Simulation summary

r²SCAN+rVV10 predicts that Cs2BeHfS4 (Fddd) has a distance to the next valence band of 0.00 eV.
r2SCAN gives trigonal KInZrF6 (P-31c) a distance to the next valence band of 0.43 eV.
r²SCAN+rVV10 predicts that cubic Sc2GeSe4 (Fd-3m) has a distance to the next valence band of 0.00 eV.
r²SCAN+rVV10 predicts that Ag(C6H6N4)(PF6) (P-1) has a distance to the next valence band of 0.64 eV.
r²SCAN+rVV10 predicts that Fr2CuScCl6 (Fm-3m) has a distance to the next valence band of 0.00 eV.
r2SCAN predicts that Cs2Pt(CN)4Cl2 (C2/c) has a distance to the next valence band of 0.00 eV.
r²SCAN+rVV10 predicts that rhombohedral BSe (boron monoselenide) (R3m) has a distance to the next valence band of 0.58 eV.
r²SCAN+rVV10 gives monoclinic ZnGa2Te2Se2 (C2) a distance to the next valence band of 0.26 eV.
r2SCAN gives monoclinic Bi2(SeO3)3 (bismuth(III) selenite) (P21/c) a distance to the next valence band of 0.00 eV.
r²SCAN+rVV10 predicts that CsRbPtS2 (Imm2) has a distance to the next valence band of 1.07 eV.
r2SCAN gives orthorhombic YAgSnSe3 (Cmcm) a distance to the next valence band of 0.00 eV.
r²SCAN+rVV10 predicts that orthorhombic KCeAuSe3 (Cmcm) has a distance to the next valence band of 0.10 eV.
r²SCAN+rVV10 gives monoclinic MgBr2·6H2O (C2/m) a distance to the next valence band of 0.21 eV.
r²SCAN+rVV10 gives orthorhombic C15H9N (Fdd2) a distance to the next valence band of 0.00 eV.
r2SCAN predicts that LiMgRhH6 (P-43m) has a distance to the next valence band of 0.00 eV.
r²SCAN+rVV10 predicts that rhombohedral CsTl2SbCl6 (R3) has a distance to the next valence band of 0.45 eV.
r²SCAN+rVV10 predicts that trigonal Rb3CuHg2Cl8 (P-3m1) has a distance to the next valence band of 0.00 eV.
r2SCAN gives alpha-sodium aluminum dioxide a distance to the next valence band of 0.00 eV.
r2SCAN gives triclinic Tl2Cr2O7 (thallous dichromate) (P-1) a distance to the next valence band of 0.08 eV.
r²SCAN+rVV10 predicts that orthorhombic CdBeTe2 (Pna21) has a distance to the next valence band of 0.00 eV.
r²SCAN+rVV10 predicts that monoclinic C12H16K2MgN12O16 (C2/m) has a distance to the next valence band of 0.03 eV.
r2SCAN predicts that orthorhombic Sr3(BO3)2 (strontium orthoborate) (Pnnm) has a distance to the next valence band of 0.00 eV.
r²SCAN+rVV10 gives rhombohedral FrIBr2 (R-3m) a distance to the next valence band of 0.15 eV.
r2SCAN gives orthorhombic KLu2F7 (Cmmm) a distance to the next valence band of 0.00 eV.